Computed values

- monoclinic BaIrAuBi2 in P2_1/m: r2SCAN+rVV10 DOS at EF 0.47 per eV per atom
- monoclinic LaYCo2Ge2C in Cm: r2SCAN DOS at EF 0.47 per eV per atom
- orthorhombic MgHfPt4Si2 in Amm2: r2SCAN DOS at EF 0.22 per eV per atom
- HfZrBiSb in P-6m2: r2SCAN+rVV10 DOS at EF 0.35 per eV per atom